Within HSE06, Pd on the Au site (Pd_{Au}) (7-fold site) in Au3Sn2Sb2 (space group C2/m, #12) (1 in 12) is found to have a ΔE_sub of -0.96 eV. Within SG4, As on the P site (As_{P}) in Ni8In2P (space group P4/mmm, #123) (1 in 4) (remark: doubtful: it includes the strain energy of another functional's geometry) is found to have a ΔE_sub of 1.20 eV.